According to r²SCAN, Cr2 Cu3 Sb4 (space group P6_3/mmc) has a shortest Cr–Sb bond length of 2.61 Å, a shortest Cr–Cr bond length of 2.65 Å and a shortest Cu–Cu bond length of 2.65 Å.
According to r²SCAN, Cr1 Hf2 Ni9 (space group P4/mmm) has a shortest Cr–Ni bond length of 2.50 Å, a shortest Ni–Ni bond length of 2.50 Å and a shortest Hf–Ni bond length of 2.58 Å.
According to r2SCAN+rVV10, Rb2LiSnAs2 (space group Ibam) has a shortest Li–As bond length of 2.79 Å, a shortest Sn–As bond length of 2.80 Å and a shortest Rb–As bond length of 3.47 Å.
At the r²SCAN level, MgAg3 (space group P63/mmc) shows a shortest Ag–Ag bond length of 2.91 Å and a shortest Mg–Ag bond length of 2.91 Å.